Computed values

| Crystal | Case | Functional | Net moment [μB per atom] |
|---|---|---|---|
| WIr3Co2 intermetallic | (110) film, roughly 8 angstroms thick, using the ordered phase's crystallographic axes, outermost cobalt atoms replaced by copper | HSE06 | 0.56 |